* Al3N2As (I-4m2), in the Al3N2P lattice: r2SCAN (remark: without LO-TO splitting) highest-frequency Γ mode without LO–TO splitting 658 cm^-1
* Hg3CdSe2Te2 (Cmm2): PET-OMAD-S (machine-learned potential) (remark: without LO-TO splitting) highest-frequency Γ mode without LO–TO splitting 169 cm^-1